Simulation summary

keutschite (AgCu2AsS4) by r2SCAN's bands fitted to HSE06's (with spin-orbit coupling) -> electronic band gap used (HSE06 hybrid functional, spin-orbit effects included) 1.46 eV
BaTe2O4F2·H2O in C2/c by r2SCAN+rVV10 -> orientation-averaged dn/dp 18.77 10⁻³ per GPa, largest stress-optical coefficient 22.3 per TPa, maximum acousto-optic figure of merit M2 for longitudinal waves 26.46 10⁻¹⁵ s³/kg, largest Brillouin scattering figure of merit n⁷p²/ρv 271.1 10⁻⁹ m² s/kg
Y3O2NS in P6_3mc, No. 186 by HSE06 hybrid DFT -> formation energy from the elements -2.83 eV per atom
W3ReC4 in P-6m2 by r2SCAN meta-GGA -> compression modulus 414 GPa
Si2B3O6N in R32, No. 155 by r2SCAN meta-GGA -> compression modulus 34 GPa
YBeSiN3 in Cc, No. 9 by r2SCAN meta-GGA -> formation energy from the elements -1.50 eV per atom
GaAl4Sb4As in I-4, No. 82 by r2SCAN with the gap of HSE06, with independent particles -> maximum refractive index over all polarization directions at a wavelength of 1310 nm 3.30
alumina in C2/m, No. 12 by r2SCAN meta-GGA -> static relative permittivity 5.6 [experiment: Al2O3 (R-3c): static permittivity = 10 (substrate, at 10 GHz)]